DFT results

At the r2SCAN+rVV10 level, the reaction Ta-O + H2O → Ta-OH + H-O of one molecule with one Ta-O bond in amorphous Ta2O5 (at one 1.92 Å bond picked for a low product, with the attacked Ta bonded to 6 O, and the leaving O to 2 Ta at an angle of 143° to the bond, with the molecule beside it, before it reacts) (remark: a learned potential made the glass; other bonds change too) shows a separation between the Ta under attack and the departing O of 1.92 Å, a distance from the molecule-derived O to the attacked Ta site of 3.19 Å, a r(O_mol···H_transferred) of 0.99 Å and an O···H distance (leaving atom to transferred atom) of 2.70 Å.